| Crystal | Symmetry | Theory | V/N [Å³/atom] |
|---|---|---|---|
| rhombohedral Si₃(NH₃)Cl₁₁N | R3, no. 146 | r2SCAN+D4 | 27.2 |